Calculated properties

## Li₂NiW₂O₈ (lithium nickel tungsten oxide) (space group P1̄), -1.5% biaxial strain parallel to (010)
LDA+U results
magnetization M: 0.15 μ_B/atom

## CABB (Cs₂AgBiBr₆) (space group P4/mmm)
DFT (PBEsol) results
V/N: 35.9 A^3/atom